Calculated properties

Q: What does DFT-r2SCAN give for the (103) facet of Ca₃PdAg₂ (P4/mmm) (outermost layer Ca₃PdAg₂, subsurface Ca₃PdAg₂)?
A: The outer atoms move out from slab middle (Ca) is 0.09 Å and the outer atoms move out from slab middle (Pd) is -0.58 Å.

Q: What does DFT-r2SCAN give for the (001) facet of Na₂TmWO₄(PO₄) (Ibca) (outermost layer 2 O, subsurface W, from the bulk band edges) (remark: 4f levels left out)?
A: The ionization potential is 7.95 eV.